1. Hf1 O2 (Pca21), Zr–Ti defect pair (ZrHf–TiHf), charge +1, spin 1/2, about C1 symmetry, nucleus: Zr with 7 O at 2.01 to 2.51 Å, part of the defect, 4.68 Å from the atom with the most spin: DD-PBE0 on HSE06 geometries (remark: a lower, rearranged state exists; the electron may be partly the host's own) Voronoi atomic spin population ρ 0.001 electrons
2. rutile SnO2 (P42/mnm), Cr on Sn's site, charge +2, spin 1, about C2v symmetry, nucleus: Sn with 6 O at 2.02 to 2.24 Å, 3.58 Å from the atom with the most spin, mean of 2 alike: HSE06 hybrid DFT Voronoi atomic spin population ρ 0.001 electrons, net s-electron spin within the atom's projector augmented-wave sphere 0.001 electrons, atomic p spin population ρ_p (PAW sphere) 0.001 electrons, d-projected spin magnetization within the atom's PAW sphere -0.001 electrons
3. α-Ge, substitutional Cu impurity (CuGe), at the measured lattice, charge -2, spin 1/2, about Cs symmetry, nucleus: Ge with 1 Cu at 2.35 Å and 3 Ge at 2.44 to 2.46 Å, with the most spin: HSE06 hybrid DFT (remark: probably depends on the cell's size; sensitive to the k-mesh) Voronoi atomic spin population ρ 0.183 electrons, net s-electron spin within the atom's projector augmented-wave sphere 0.026 electrons, atomic p spin population ρ_p (PAW sphere) 0.095 electrons
4. zircon-type HfSiO4, Si–N defect pair (SiHf–NO), charge 0, spin 1/2, about Cs symmetry, nucleus: Si with 5 O at 1.80 to 2.00 Å, 1 N at 1.93 Å and 1 Si at 2.61 Å, part of the defect, 1.93 Å from the atom with the most spin: r2SCAN on HSE06 geometries Voronoi atomic spin population ρ -0.015 electrons
5. monoclinic ZrO2 (P21/c), substitutional Au on the Zr site (AuZr), charge 0, spin 1/2, about C1 symmetry, nucleus: Au with 4 O at 1.94 to 2.01 Å, part of the defect, 3.03 Å from the atom with the most spin: r2SCAN on HSE06 geometries (remark: this charge is never the stable one) Voronoi atomic spin population ρ 0.014 electrons
6. zinc-blende GaAs (F-43m), vacancy–B defect pair (VAs–BGa), charge 0, spin 1/2, about Cs symmetry, nucleus: Ga with 3 As at 2.50 to 2.62 Å and 1 Ga at 2.86 Å, 4.15 Å from the atom with the most spin, mean of 2 alike: DD-PBE0 on HSE06 geometries (remark: this charge is never the stable one) Voronoi atomic spin population ρ 0.012 electrons
7. InGaZnO4 (P2/m), Tc on Ga's site, Ga and Zn ordered in rows, charge +1, spin 3/2, about Cs symmetry, nucleus: Tc with 5 O at 1.89 to 2.09 Å, part of the defect and with the most spin: HSE06 hybrid DFT Voronoi atomic spin population ρ 2.333 electrons, net s-electron spin within the atom's projector augmented-wave sphere 0.009 electrons, atomic p spin population ρ_p (PAW sphere) 0.013 electrons, d-projected spin magnetization within the atom's PAW sphere 2.195 electrons, f-electron spin density integrated over the atomic PAW sphere 0.002 electrons
8. hexagonal La2O3 (P-3m1), Al on La's site next to Zr on La's site, charge 0, spin 1/2, about Cs symmetry, nucleus: La with 7 O at 2.39 to 2.74 Å, 3.54 Å from the atom with the most spin, mean of 2 alike: PBEsol on HSE06 geometries (remark: this charge is never the stable one) Voronoi atomic spin population ρ 0.052 electrons
9. 4H-SiC, defect pair of substitutional vanadium on the Si site and substitutional F on the C site, 4H polytype, charge -1, spin 3/2, on the hexagonal site of Si and the quasi-cubic site of C, about Cs symmetry, nucleus: V with 1 F at 1.97 Å and 3 C at 2.04 to 2.13 Å, part of the defect and with the most spin: r2SCAN on HSE06 geometries Voronoi atomic spin population ρ 2.171 electrons
10. hexagonal GaN, N–Sc defect pair (N_{i}–Sc_{Ga}), charge +1, spin 1, about Cs symmetry, nucleus: N with 4 Ga at 1.90 to 1.96 Å, 2.82 Å from the atom with the most spin, mean of 2 alike: r2SCAN on HSE06 geometries Voronoi atomic spin population ρ 0.034 electrons
11. β-Ga2O3, Fe–Ca defect pair (FeGa–CaGa), charge +1, spin 3/2, on the Ga site with 6 O at a mean 2.00 Å and the Ga site with 6 O at a mean 2.00 Å, about C1 symmetry, nucleus: Fe with 6 O at 1.74 to 1.96 Å, part of the defect and with the most spin: DD-PBE0 on HSE06 geometries (remark: the ground state is unsure) Voronoi atomic spin population ρ 2.838 electrons
12. HfZrO4 (Pc), Sr on Hf's site next to W on Hf's site, polar orthorhombic phase, Hf and Zr in alternate (001) planes, charge -2, spin 1, about C1 symmetry, nucleus: Hf with 7 O at 2.04 to 2.25 Å, 3.49 Å from the atom with the most spin: PBEsol on HSE06 geometries Voronoi atomic spin population ρ 0.006 electrons
13. low quartz (SiO2), Zr–Hf defect pair (ZrSi–HfSi), charge -1, spin 1/2, about C1 symmetry, nucleus: Zr with 4 O at 1.97 to 2.00 Å, part of the defect and with the most spin: r2SCAN on HSE06 geometries (remark: a lower, rearranged state exists) Voronoi atomic spin population ρ 0.440 electrons
14. diamond cubic Si, Sb–Au defect pair (SbSi–AuSi), charge -1, spin 1/2, about Cs symmetry, nucleus: Si with 3 Si at 2.32 to 2.37 Å and 1 Au at 2.37 Å, 2.37 Å from the atom with the most spin, mean of 2 alike: r2SCAN on HSE06 geometries Voronoi atomic spin population ρ 0.181 electrons